Simulation summary

Ir$_{3}$Si (I4/mcm, No. 140)
functional: DFT (r2SCAN)
E$_{f}$: -0.39 eV per atom
measured: formation enthalpy -36.7 kcal/mol (298 K)

CdI2-type hafnium ditelluride, hafnium-site magnesium (Mg$_{Hf}$), 1 out of 9
functional: HSE12
electronic density of states near the Fermi level (within about 0.4 eV): 0.237 states/eV per atom

Mg$_{3}$Y$_{2}$ (P4/mmm, No. 123), (110) surface plane, film 7.9 angstroms in thickness
functional: DFT (r2SCAN)
surface formation energy: 0.96 J m-2

Ga$_{2}$AlPAs$_{2}$ (P3m1, No. 156)
functional: DFT (r2SCAN)
calculated widest band gap in the vicinity of the Fermi level: 1.524 eV
calculated ε(lowest unoccupied) − ε(highest occupied): 1.524 eV

scandium monoxide (ScO) (P6$_{3}$/mmc, No. 194)
functional: DFT (r2SCAN)
electronic density of states near the Fermi level (within about 0.4 eV): 0.319 states/eV per atom

GaAl2P3 (P63mc), neutral Ga vacancy, 36-atom cell
functional: CAM-B3LYP
remark: doubtful: the moment doesn't fit the electron count, so bands are partly filled on this k-mesh
calculated widest band gap in the vicinity of the Fermi level: 1.105 eV
calculated ε(lowest unoccupied) − ε(highest occupied): 0.000 eV
total spin moment m$_{s}$ of the cell: 1.5 μB
maximum local spin moment: 0.343 μB

TiPtAuCu (I$\bar{4}$m2, No. 119), (100) surface plane, film 11.7 angstroms in thickness
functional: MGGAC
remark: doubtful
electronic density of states near the Fermi level (within about 0.2 eV): 0.720 states/eV per atom

VCr$_{3}$ (P4/mmm, No. 123)
functional: hybrid DFT (HSE06)
electronic density of states near the Fermi level (within about 0.4 eV): 0.439 states/eV per atom

Ni$_{7}$Cu$_{2}$ (P$\bar{3}$1m, No. 162), neutral vacancy on the nickel sublattice (V$_{Ni}$) (next to 6 Cu and 6 Ni), nickel-rich, 27 atoms/cell
functional: SevenNet-l3i5 (machine-learned potential)
E$_{f}$: 1.27 eV

Pd$_{11}$Au$_{4}$In$_{9}$ (Cmmm, No. 65), neutral vacancy on the indium sublattice (V$_{In}$) (10-fold site), 48-atom host supercell, chemical potentials taken from the elemental phases
functional: hybrid DFT (HSE06)
remark: doubtful: it includes the strain energy of another functional's geometry
E$_{f}$: 1.05 eV

ScHf$_{4}$Rh$_{5}$ (P4/mmm, No. 123)
functional: HSE12s
calculated electronic band gap: 0.00 eV

TiNiGe$_{2}$ (P4/nmm, No. 129)
functional: MACE-MPA-0 (machine-learned potential)
E$_{f}$: -0.43 eV per atom

Tl$_{2}$ZrBr$_{6}$ (R$\bar{3}$, No. 148), 2D slab, 2-layer stack
functional: r2SCAN+rVV10
mean nearest-neighbour (NN) spacing: 2.779 Å
vertical distance between the top and bottom atoms: 8.936 Å
average interlayer spacing: 5.842 Å

SrCuGe (P$\bar{6}$m2, No. 187), (11$\bar{2}$0) surface plane, film 6.2 angstroms in thickness
functional: hybrid DFT (HSE06)
calculated electronic band gap: 0.00 eV

Y$_{3}$Sc$_{2}$ (R$\bar{3}$m, No. 166), neutral vacancy on the scandium sublattice (V$_{Sc}$), yttrium-rich, 35 atoms/cell
functional: DFT (LDA)
remark: doubtful: it includes the strain energy of another functional's geometry
E$_{f}$: 2.01 eV

KLi$_{2}$Sb (R3m, No. 160), antimony-site tin (Sn$_{Sb}$), 1 out of 8
functional: DFT-PBEsol
remark: doubtful: the moment doesn't fit the electron count, so bands are partly filled on this k-mesh
total spin moment m$_{s}$ of the cell: 0.534 μB
maximum local spin moment: 0.127 μB